Within LDA, a neutral magnesium-on-silicon antisite in tetragonal Mg<sub>4</sub>BaGeSi<sub>2</sub> in P4/mmm, No. 123 (32-atom host supercell, chemical potentials taken from the elemental phases) is found to have a defect formation energy of 1.6 eV.

A neutral phosphorus vacancy (next to 3 Al and 1 In) in monoclinic indium aluminum phosphide In<sub>2</sub>AlP<sub>3</sub> in P2<sub>1</sub>, No. 4 (24-atom host supercell, chemical potentials taken from the elemental phases) was studied in BEEF-vdW (remark: doubtful: it includes the strain energy of another functional's geometry), where its defect formation energy equals 3.3 eV.

Neutral hydrogen at an interstitial site in tetragonal IrAl<sub>5</sub> intermetallic in I4/mcm, No. 140 (24-atom supercell, Ir-rich conditions) was studied in PBEsol, where its defect formation energy equals 0.0 eV.

A neutral niobium-on-tantalum antisite (site 2 of 2) in triclinic tantalum niobium phosphide Ta<sub>3</sub>Nb<sub>5</sub>P<sub>8</sub> in P1, No. 1 (32-atom host supercell, chemical potentials taken from the elemental phases) was studied in PET-OMAD-S (machine-learned potential), where its defect formation energy equals -0.1 eV.